tetragonal Ta4Nb2Mo5W [I4/mmm, no. 139] was studied in DFT-LDA (remark: doubtful: it includes the strain energy of another functional's geometry), where its Ta2NbMo3–Ta2NbW3 mixing energy (P4/mmm endmembers as reference) equals 0.788 meV per atom.